First-principles data

crystal, space group, system, theory, remark, result
Zn4B6O13, I-43m, native Zn interstitial, r2SCAN with HSE06 band edges, further charges may be stable, "zero-phonon line for hole capture in charge state +1 3.16 eV; lattice relaxation energy for hole capture by the +1 charge state 1.20 eV; mean phonon energy of the q → q + 1 hole-capture transition with q = +1 59 meV; S (Huang–Rhys, lower bound) for h⁺ capture at q = +1 20.4; ΔEb (classical, nonradiative hole capture, q = +1) 0.81 eV; emission peak energy for radiative hole capture in charge state +1 1.96 eV"
ordered Hf0.75Zr0.25N, P63/mmc, "(10-11) facet, terminated by N (out of HfN2), with Hf (out of HfN2), Zr (out of ZrN), N (out of ZrN), N, N (out of HfN2), Hf, Hf, HfN (out of HfN2), ZrN, Hf, N (out of ZrN) and N beneath and, on the other side, terminated by Zr (out of ZrN), with N, N (out of HfN2), Hf, HfN (out of HfN2), Zr (out of ZrN), Hf, N (out of ZrN), N, 2 N (out of HfN2), Hf, Hf, Hf, HfN (out of HfN2) and N beneath", r2SCAN, -, avg. surface energy γs 2.23 J/m²; azimuthally averaged mean surface stress (tensile > 0) 4.1 N/m
YMgAl0.238In0.762, P-62m, random solid solution, r2SCAN, -, energy of mixing 1.8 meV/atom; regular-solution coefficient of the mixing energy 0.031 eV per shared site; crystallographic density Dx 4.58 g/cc; relative excess volume V^E/V_Vegard 0.1 %
CaFe2O(BO3)2, R32, "(10-14) facet, O-terminated, with Fe beneath", r2SCAN+U, -, displacement of surface oxygen atoms away from the middle of the slab 0.14 Å